First-principles data

compound, space group, method, result
FeZnGe4, I4/mcm, r²SCAN, Vzz at the Fe nucleus -1.12 ×10²¹ V/m²; Fe quadrupolar asymmetry parameter ηQ 0.00; Vzz at the Zn nucleus -6.86 ×10²¹ V/m²; Zn quadrupolar asymmetry parameter ηQ 0.00; modulus of the zinc nuclear quadrupole coupling e²Qq/h 20.2 MHz; highest Zn NQR frequency 6.07 MHz
Sc2RhPt5, Pbam, r²SCAN, average Bader volume per Sc atom 9.1 Å^3; average Bader volume per Rh atom 15.9 Å^3; average Bader volume per Pt atom 18.1 Å^3